{"formula": "wurtzite AlN", "sg": "P63mc", "case": "W on Al's site, charge -1, spin 2, about Cs symmetry, nucleus: Al with 4 N at 1.85 to 1.90 Å, 3.17 Å from the atom with the most spin, mean of 2 alike", "xc": "HSE06", "remark": "sensitive to the k-mesh; the isotropic part lacks core polarization", "²⁷Al Fermi contact coupling A_iso [MHz]": 7.90, "axial part b of the aluminum-27 hyperfine interaction (A∥ = A_iso + 2b) [MHz]": 0.58}